amorphous InGaZnO4, Ga atom (neighbours O at 1.86, 1.92, 1.94 and 1.96 Å; H at 1.65 Å; nearest metal Zn at 2.81 Å; 1.65 Å from the defect) at interstitial H (charge -1; as H on metal; nearest metals Ga at 1.7 Å, Zn at 1.7 Å, Zn at 2.8 Å, Ga at 3.1 Å and Zn at 3.2 Å); LAK on r2SCAN geometries (remark: such values missed their lab check; a learned potential made the glass; usually not the lowest form at this charge); nuclear quadrupole coupling constant C_Q of ⁷¹Ga: 6.7 MHz; EFG asymmetry parameter η: 0.40